a Si dangling bond (backed by three O) near the interface of SiO2 on the polar faces of 4H-SiC, 4.6 Å into the amorphous SiO2 from interface 1, the Si face, (0001), of 4H-SiC against SiO2, total charge 0, reaction: Si-Cl + H2O → Si-OH + HCl | r²SCAN (remark: one path at one site in one model; an end point may not be fully relaxed; a higher saddle may be missing; not checked against measurements) | transition state (TS) energy with the non-interacting neutral passivated defect and H2O gas molecule as the reference 1.07 eV